With MACE-MPA-0 (machine-learned potential), we obtain for GaAl3O6 in R-3 (R-3 order with 50% unlike pairs) an energy difference ΔE with respect to the R3 ordered configuration of 3.215 meV atom⁻¹.